HgTaS2 [P63/mmc], wavelength: 633, thickness: 10 by r2SCAN => contrast of the reflectance between polarisations at 633 nm 24 points
Mg₂Pd₂GeTe [P4̄m2, tetragonal] by r2SCAN+rVV10 => contrast of the reflectance between polarisations at 633 nm 13 points, redness a* less yellowness b* 30
Cu₄SiS₅ [I4̄, tetragonal] by r2SCAN => contrast of the reflectance between polarisations at 633 nm 1 points, mean ε2 of the transitions between bands from 800 to 2500 nm 9.0, mean absorption of a small sphere in water from 700 to 1350 nm 27.1 μm² per μm³, mean absorption of a small sphere in water from 400 to 700 nm 4.9 μm² per μm³
YSiS [P3m1, trigonal], wavelength: 633, thickness: 10 by r2SCAN => contrast of the reflectance between polarisations at 633 nm 11 points, redness a* less yellowness b* 40
AgBr₂ [P4/nmm, tetragonal] by r2SCAN => contrast of the reflectance between polarisations at 633 nm 80 points
Ca₆BiO₆ [I4/mmm, tetragonal] by r2SCAN => contrast of the reflectance between polarisations at 633 nm 73 points
Ba3C6F5 [P3m1] by r2SCAN => contrast of the reflectance between polarisations at 633 nm 79 points, mean ε2 of the transitions between bands from 800 to 2500 nm 0.3, mean absorption of a small sphere in water from 700 to 1350 nm 37.6 μm² per μm³, mean absorption of a small sphere in water from 400 to 700 nm 4.5 μm² per μm³
Ba₄TiTa₃O₁₂ [P4/mmm, tetragonal] by r2SCAN => contrast of the reflectance between polarisations at 633 nm 3 points, mean ε2 of the transitions between bands from 800 to 2500 nm 3.1, mean absorption of a small sphere in water from 700 to 1350 nm 45.8 μm² per μm³, mean absorption of a small sphere in water from 400 to 700 nm 4.7 μm² per μm³
Li₅ZnSi₂ [I4̄2d, tetragonal] by r2SCAN => contrast of the reflectance between polarisations at 633 nm 0 points, mean ε2 of the transitions between bands from 800 to 2500 nm 7.3, mean absorption of a small sphere in water from 700 to 1350 nm 21.7 μm² per μm³, mean absorption of a small sphere in water from 400 to 700 nm 4.9 μm² per μm³
NaBi3 [Pmmm] by r2SCAN => contrast of the reflectance between polarisations at 633 nm 51 points
tantalum disulfide [P6₃mc, hexagonal] by r2SCAN => contrast of the reflectance between polarisations at 633 nm 9 points
Mg₃InO₄ [Pm3̄m, cubic] by r2SCAN => contrast of the reflectance between polarisations at 633 nm 0 points, mean ε2 of the transitions between bands from 800 to 2500 nm 0.3, mean absorption of a small sphere in water from 700 to 1350 nm 34.5 μm² per μm³, mean absorption of a small sphere in water from 400 to 700 nm 19.4 μm² per μm³
Li₂Cu₅S₅ [R3m, rhombohedral] by r2SCAN => contrast of the reflectance between polarisations at 633 nm 8 points, mean ε2 of the transitions between bands from 800 to 2500 nm 9.7, mean absorption of a small sphere in water from 700 to 1350 nm 30.8 μm² per μm³, mean absorption of a small sphere in water from 400 to 700 nm 13.0 μm² per μm³
Mo4C15O4N3Cl8 [Amm2], wavelength: 633, thickness: 10 by r2SCAN => contrast of the reflectance between polarisations at 633 nm 89 points
CaLaCu2O4 [I4/mmm] by r2SCAN => contrast of the reflectance between polarisations at 633 nm 16 points, mean ε2 of the transitions between bands from 800 to 2500 nm 0.0, mean absorption of a small sphere in water from 700 to 1350 nm 26.7 μm² per μm³, mean absorption of a small sphere in water from 400 to 700 nm 10.1 μm² per μm³
Sc2AlO4 [Fd-3m] by r2SCAN => contrast of the reflectance between polarisations at 633 nm 0 points, mean ε2 of the transitions between bands from 800 to 2500 nm 8.3, mean absorption of a small sphere in water from 700 to 1350 nm 29.1 μm² per μm³, mean absorption of a small sphere in water from 400 to 700 nm 7.7 μm² per μm³
LiTaO2 [R-3m] by r2SCAN+rVV10 => contrast of the reflectance between polarisations at 633 nm 76 points
Zr₃BeAlC₄ [R3m, rhombohedral] by r2SCAN+rVV10 => contrast of the reflectance between polarisations at 633 nm 28 points
NaSc2ZrO2N2 [R-3m] by r2SCAN+rVV10 => contrast of the reflectance between polarisations at 633 nm 34 points
Ca8Pd [Fm-3m] by r2SCAN => contrast of the reflectance between polarisations at 633 nm 0 points, mean ε2 of the transitions between bands from 800 to 2500 nm 23.3, mean absorption of a small sphere in water from 700 to 1350 nm 5.1 μm² per μm³, mean absorption of a small sphere in water from 400 to 700 nm 79.0 μm² per μm³
CaSc3O2N2 [Cmmm] by r2SCAN => contrast of the reflectance between polarisations at 633 nm 10 points, mean ε2 of the transitions between bands from 800 to 2500 nm 1.5, mean absorption of a small sphere in water from 700 to 1350 nm 41.0 μm² per μm³, mean absorption of a small sphere in water from 400 to 700 nm 4.3 μm² per μm³
LuMgHf2N4 [I-4m2] by r2SCAN => contrast of the reflectance between polarisations at 633 nm 5 points, mean ε2 of the transitions between bands from 800 to 2500 nm 2.5, mean absorption of a small sphere in water from 700 to 1350 nm 33.2 μm² per μm³, mean absorption of a small sphere in water from 400 to 700 nm 5.6 μm² per μm³
BaLaAg2O4 [P4/mmm] by r2SCAN => contrast of the reflectance between polarisations at 633 nm 16 points, redness a* less yellowness b* 11
MgSc₃CrZr₃N₈ [P2/m, monoclinic] by r2SCAN => contrast of the reflectance between polarisations at 633 nm 5 points